Formula	Space group	System	Functional	Calculated G₀W₀ quasiparticle band gap [eV]
Si4C4F	P-3m1	-	G0W0 from r2SCAN	2.23
Cs3Li2GeAsP2	Cmcm	-	G0W0 from r2SCAN	2.00
Nb3VO6(SO4)4	P1	-	G0W0 from r2SCAN	3.66
Rb3MgScHfO6	P-6c2	-	G0W0 from r2SCAN	6.49
Li2MgO2	P-3m1	-	G0W0 from r2SCAN	8.43
PbTiO4	C2/c	-	G0W0 from r2SCAN	2.61
NaGaTe2	I-42d	against: water	G0W0 from r2SCAN	2.76
Ga2AlGe3As3O18	P312	-	G0W0 from r2SCAN	4.81